Calculated properties

Te impurity in 15-µm-thick silicon with a doping concentration of 6 × 10¹⁴ cm⁻³; drift-diffusion with capture rates from HSE06-corrected PBE levels and PBE couplings; log₁₀ of the dark current density J_dark: -18.6 A/cm²